DFT results

Calculations on Zn on In's site in bixbyite In2O3 in Ia-3 (charge 0, spin 1/2, on the In site with 6 O at a mean 2.19 Å, about C2 symmetry, nucleus: In with 6 O at 2.12 to 2.24 Å, 4.93 Å from the atom with the most spin, mean of 2 alike) with PBEsol on HSE06 geometries (remark: a lower, rearranged state exists) yield an indium-115 quadrupole coupling constant eQV_zz/h of -116 MHz and a local spin population from Voronoi analysis of 0.000 electrons.